Computed values

Q: What does r2SCAN give for TmRh2P2 [I4/mmm, no. 139] (remark: 4f moments left out)?
A: The net magnetic moment μ is 0.00 μB/atom.